Simulation summary

r²SCAN+U predicts that LaNiO3 in No. 167 has a nearest neighbours (Ni–O) of 1.95 Å and a nearest neighbours (La–O) of 2.45 Å.

r²SCAN+rVV10 predicts that ordered GeTe0.5Se0.5 in No. 160 has a nearest neighbours (Ge–Se) of 2.61 Å and a nearest neighbours (Ge–Te) of 2.75 Å.

r²SCAN+U predicts that AgMnO4P in No. 2 has a nearest neighbours (P–O) of 1.52 Å, a nearest neighbours (Mn–O) of 2.08 Å and a nearest neighbours (Ag–O) of 2.24 Å.

r²SCAN+rVV10 predicts that Ba2Cu2Se5Zr in No. 12 has a nearest neighbours (Cu–Se) of 2.40 Å, a nearest neighbours (Zr–Se) of 2.71 Å and a nearest neighbours (Ba–Se) of 3.15 Å.

r2SCAN gives Na4OBr2 in I4/mmm a nearest neighbours (Na–O) of 2.24 Å and a nearest neighbours (Na–Br) of 2.93 Å.

r2SCAN predicts that B4H16NaY in No. 20 has a nearest neighbours (B–H) of 1.20 Å, a nearest neighbours (Y–H) of 2.28 Å and a nearest neighbours (Na–H) of 2.29 Å.

r2SCAN gives eta-CFe2 a nearest neighbours (Fe–C) of 1.91 Å.

r2SCAN gives Ga2Mg2N4Sr in No. 8 a nearest neighbours (Ga–N) of 1.93 Å, a nearest neighbours (Mg–N) of 2.03 Å and a nearest neighbours (Sr–N) of 2.72 Å.

r²SCAN+U gives LiO2V in No. 12 a nearest neighbours (V–O) of 2.01 Å and a nearest neighbours (Li–O) of 2.12 Å.

r²SCAN+rVV10 gives InMo3Te3 in No. 176 a nearest neighbours (Mo–Mo) of 2.63 Å, a nearest neighbours (Mo–Te) of 2.82 Å and a nearest neighbours (In–Te) of 3.51 Å.

r²SCAN+U gives F5MnSr in No. 15 a nearest neighbours (Mn–F) of 1.82 Å and a nearest neighbours (Sr–F) of 2.40 Å.

r2SCAN predicts that ClFYb in No. 129 has a nearest neighbours (Yb–F) of 2.39 Å and a nearest neighbours (Yb–Cl) of 2.93 Å.

r2SCAN predicts that La2O4Sr in No. 62 has a nearest neighbours (La–O) of 2.31 Å and a nearest neighbours (Sr–O) of 2.60 Å.

r²SCAN+U+rVV10 gives CoCl2·H2O in Pna21 a nearest neighbours (O–H) of 0.97 Å, a nearest neighbours (Co–O) of 2.00 Å, a nearest neighbours (H–Cl) of 2.21 Å and a nearest neighbours (Co–Cl) of 2.43 Å.

r²SCAN+U predicts that K2O8P2V in No. 100 has a nearest neighbours (P–O) of 1.49 Å, a nearest neighbours (V–O) of 1.59 Å and a nearest neighbours (K–O) of 2.70 Å.

r²SCAN+rVV10 gives Br2Sn in No. 62 a nearest neighbours (Sn–Br) of 2.78 Å.

r2SCAN predicts that BCsNa2O3 in No. 59 has a nearest neighbours (B–O) of 1.38 Å, a nearest neighbours (Na–O) of 2.35 Å and a nearest neighbours (Cs–O) of 2.95 Å.

r2SCAN predicts that AgCu2S4Ta in No. 111 has a nearest neighbours (Ta–S) of 2.31 Å, a nearest neighbours (Cu–S) of 2.34 Å and a nearest neighbours (Ag–S) of 2.58 Å.

r²SCAN+rVV10 predicts that Bi4PbTe7 in No. 164 has a nearest neighbours (Bi–Te) of 3.06 Å and a nearest neighbours (Pb–Te) of 3.22 Å.

r2SCAN gives CaAl12Si4O27 in P-3 a nearest neighbours (Si–O) of 1.62 Å, a nearest neighbours (Al–O) of 1.78 Å and a nearest neighbours (Ca–O) of 2.56 Å.

r2SCAN predicts that F6KNaTh in No. 147 has a nearest neighbours (Na–F) of 2.26 Å, a nearest neighbours (Th–F) of 2.28 Å and a nearest neighbours (K–F) of 2.67 Å.

r2SCAN gives AsCuNa2 in No. 63 a nearest neighbours (Cu–As) of 2.32 Å and a nearest neighbours (Na–As) of 3.00 Å.

r²SCAN+U predicts that V4O7F5 in P1 has a nearest neighbours (V–O) of 1.60 Å and a nearest neighbours (V–F) of 1.86 Å.

r2SCAN predicts that MgO12Ru2Sr6 in No. 12 has a nearest neighbours (Ru–O) of 1.88 Å, a nearest neighbours (Mg–O) of 2.01 Å and a nearest neighbours (Sr–O) of 2.39 Å.

r2SCAN predicts that KMoO6P in No. 70 has a nearest neighbours (P–O) of 1.52 Å, a nearest neighbours (Mo–O) of 1.70 Å and a nearest neighbours (K–O) of 2.78 Å.

r2SCAN gives ClNZn2 in No. 33 a nearest neighbours (Zn–N) of 1.85 Å and a nearest neighbours (Zn–Cl) of 2.42 Å.

r²SCAN+U+rVV10 gives CaCr2F12 in No. 2 a nearest neighbours (Cr–F) of 1.71 Å and a nearest neighbours (Ca–F) of 2.25 Å.

r2SCAN predicts that α-H2NNa has a nearest neighbours (N–H) of 1.02 Å and a nearest neighbours (Na–N) of 2.41 Å.

r2SCAN gives N2O3Ti3 in No. 8 a nearest neighbours (Ti–O) of 1.82 Å and a nearest neighbours (Ti–N) of 1.97 Å.

r2SCAN gives HfO6PtSr2 in No. 12 a nearest neighbours (Pt–O) of 2.01 Å, a nearest neighbours (Hf–O) of 2.05 Å and a nearest neighbours (Sr–O) of 2.53 Å.

r2SCAN gives Cr4InNiS8 in No. 216 a nearest neighbours (Ni–S) of 2.27 Å, a nearest neighbours (Cr–S) of 2.40 Å and a nearest neighbours (In–S) of 2.43 Å.

r2SCAN predicts that MgSiF6 in R-3 has a nearest neighbours (Si–F) of 1.69 Å and a nearest neighbours (Mg–F) of 1.98 Å.